Computed values

DFT-LDA gives HgBiSbF8 [Cm] (remark: doubtful: it includes the strain energy of another functional's geometry) an E_mix (ref. HgBi2F8 and HgSb2F8, both C2/m) of 8.936 meV atom⁻¹. GGA-PBEsol gives rhombohedral Ba2Cu3 [No. 166] a compression modulus of 33 GPa. GGA-PBEsol gives monoclinic O3SnZn [No. 12] (remark: without LO-TO splitting) a maximum zone-center phonon frequency (no LO-TO splitting) of 664 cm-1. MACE-MPA-0 (machine-learned potential) gives Ti2W2C3 [C2/m] a lowest optical-branch frequency at the BZ center (negative for an imaginary mode) of 126.1 cm-1. HSE predicts that monoclinic LuSe4Ta [No. 13] (-3% uniaxial strain along [010]) has a longest Lu bond length in the first coordination shell of 3.021 angstrom and a mean ε_trans of 0.994 %. PET-OMat-S+D3(BJ) (machine-learned potential) gives hexagonal BeO [No. 176] (at 3 GPa) a Tr(κL)/3 at 300 K of 99.12 W/(m K), a κL (⊥ c, 300 K) of 64.71 W/(m K), a phonon thermal conductivity along the c-axis at 300 K of 167.9 W/(m K) and an average lattice thermal conductivity of the isotopically pure crystal at 300 K of 99.47 W/(m K). Measurements on BeO (P63mc) at ambient pressure find a thermal conductivity of 240 W/(m K) (substrate ceramic). Measurements on BeO (bromellite, P63mc) at ambient pressure find a thermal conductivity of 370 W/(m K) (in the basal plane). r²SCAN predicts that CaCuAgSi2 [I-4m2] has an electron-phonon resistivity at 300 K of 9 μΩ·cm. SCAN+rVV10 predicts that tetragonal CdSe2Sn [No. 123] (on the lattice of CdPbSe2) has a calculated band gap of 0.0 eV.